We ran TASK on C_i near the SiO2/4H-SiC interface, polar (0001) and (000-1) faces (3.3 Å into the amorphous SiO2 from interface 1, the Si face, (0001), of 4H-SiC against SiO2, bonded to 1 O + 1 Si at charge +2, bonded to 1 O + 2 Si at charge -2) (remark: one site in one model; shallow levels aren't counted; includes a wider rearrangement of the stack) and found that its q(EF = E_VBM), 4H-SiC is 1 e and its q(EF = EC), 4H-SiC is -1 e.
We ran HISS on a missing O atom near the interface of Al2O3 with 4H-SiC(0001) (5.9 Å into the amorphous Al2O3 from interface 1, the Si face, (0001), of 4H-SiC against Al2O3, at a site bonded to 3 Al) (remark: one site in one model; shallow levels aren't counted; includes a wider rearrangement of the stack; a lower structure may be missing) and found that its q(EF = E_VBM), 4H-SiC is 2 e and its q(EF = EC), 4H-SiC is 0.00 e.